Calculated properties

C12H24Br8Fe3N24 (#147); r2SCAN+rVV10; c-axis hole effective mass: 25 m₀
orthorhombic PbHfO3 (#55); r2SCAN shifted to the HSE06 gap; direct optical absorption onset E_onset at 1 μm⁻¹: 3.88 eV; theoretical energy difference ΔE (absorption onset minus band gap): 0.06 eV; direct optical absorption onset E_onset at 10 μm⁻¹: 4.65 eV; linear absorption coefficient (direct transitions, 589 nm): 0.00 per μm; theoretical maximum power conversion efficiency of a 0.5 μm thick solar cell from direct absorption: 0.1 %
La3Co7Pt2 intermetallic (#166); r²SCAN; ΔEf: -0.17 eV atom⁻¹
AlCrS3 (aluminum chromium sulfide) (#62); r²SCAN; Vzz(Al): 0.52 ×10²¹ V/m²; EFG asymmetry (Al): 0.66; modulus of the aluminum nuclear quadrupole coupling e²Qq/h: 1.83 MHz; highest Al NQR frequency: 0.511 MHz; Vzz(Cr): 0.85 ×10²¹ V/m²; EFG asymmetry (Cr): 0.70